Simulation summary

| Crystal | Space group | Case | Theory | Remark | Result |
|---|---|---|---|---|---|
| Ti₇VN₈ | Fm3̄m, #225 | Sr at infinite dilution | DFT-r2SCAN | it replaces V; with a chemical potential of -1.68 eV for the replaced atom | ΔH_sol (elemental solute reference) 2.18 eV |
| LaNiSn | Pnma, #62 | Y at infinite dilution | DFT-r2SCAN | it replaces La; with a chemical potential of -0.94 eV for the replaced atom | ΔH_sol (elemental solute reference) -0.89 eV |
| graphite (C) | P6₃/mmc, #194 | Si at infinite dilution | r²SCAN+rVV10 | it replaces C | ΔH_sol (elemental solute reference) 4.19 eV; solution energy E_sol at solute saturation 4.84 eV; ΔV 8.1 Å³ per solute atom; strongest solute–vacancy binding energy among neighboring sites 7.33 eV |
| β-MoB2 | R-3m | dilute Ag solute | DFT-r2SCAN | it replaces Mo; with a chemical potential of -1.35 eV for the replaced atom | ΔH_sol (elemental solute reference) 2.66 eV |
| orthorhombic WTe₂ | - | Al at infinite dilution | r²SCAN+rVV10 | it replaces W; with a chemical potential of -0.34 eV for the replaced atom | ΔH_sol (elemental solute reference) 0.41 eV |
| Zr₅Sb₃S | P6₃/mcm, #193 | Al at infinite dilution | DFT-r2SCAN | it replaces Sb; with a chemical potential of -0.97 eV for the replaced atom | ΔH_sol (elemental solute reference) -0.62 eV |
| hexagonal Mn₃Ge | - | P at infinite dilution | DFT-r2SCAN | it replaces Ge; with a chemical potential of -0.48 eV for the replaced atom | ΔH_sol (elemental solute reference) -0.69 eV |
| ScV₂Al₂₀ | Fd3̄m, #227 | Ta at infinite dilution | DFT-r2SCAN | it replaces Al; with a chemical potential of 0.0 eV for the replaced atom | ΔH_sol (elemental solute reference) -1.35 eV |
| Ti₃NbN₄ | Pm3̄m, #221 | dilute O_N defect | DFT-r2SCAN | with a chemical potential of -2.2 eV for the replaced atom | ΔH_sol (elemental solute reference) -3.91 eV |
| kagome Fe₃Sn₂ | - | Mg at infinite dilution | DFT-r2SCAN | it replaces Sn; with a chemical potential of 0.0 eV for the replaced atom | ΔH_sol (elemental solute reference) 0.14 eV |
| Ta₃Ni₂₀B₆ | Fm3̄m, #225 | Al at infinite dilution | DFT-r2SCAN | it replaces Ta; with a chemical potential of -1.67 eV for the replaced atom | ΔH_sol (elemental solute reference) -1.66 eV |
| eta-Ti₄Ni₂O | - | Sn at infinite dilution | DFT-r2SCAN | it replaces Ni; with a chemical potential of -0.94 eV for the replaced atom | ΔH_sol (elemental solute reference) -0.17 eV |
| face-centered tetragonal In | - | V at infinite dilution | DFT-r2SCAN | it replaces In | ΔH_sol (elemental solute reference) 0.70 eV; solution energy E_sol at solute saturation 1.07 eV; ΔV -18.1 Å³ per solute atom; magnetic moment of the solute atom 3.0 Bohr magnetons |
| DyTiGe | P4/nmm, #129 | Sb at infinite dilution | DFT-r2SCAN | it replaces Ge; with a chemical potential of -2.39 eV for the replaced atom | ΔH_sol (elemental solute reference) -2.59 eV |
| TaRhGe | Pnma, #62 | Te at infinite dilution | DFT-r2SCAN | it replaces Ge; with a chemical potential of -0.69 eV for the replaced atom | ΔH_sol (elemental solute reference) 1.23 eV |
| α-Bi | - | Ti at infinite dilution | r²SCAN+rVV10 | it replaces Bi | ΔH_sol (elemental solute reference) 1.30 eV; solution energy E_sol at solute saturation 1.91 eV; ΔV -21.7 Å³ per solute atom |